Computed values

Al4NP2As (space group Cm) by MACE-MPA-0 (machine-learned potential) → bulk elastic modulus 99 GPa
VAl2F4 (space group I4/mmm) by MACE-MPA-0 (machine-learned potential) → bulk elastic modulus 54 GPa